Simulation summary

a-Ge₂₁Sb₃₆Se₄₃ (at.%) | r2SCAN with HSE06's shift (remark: a learned potential made the glass) | refractive index at 1550 nm: 4.122
a-Sn₁₂Sb₅₂Te₃₆ (at.%) | r2SCAN with HSE06's shift (remark: a learned potential made the glass) | refractive index at 1550 nm: 6.205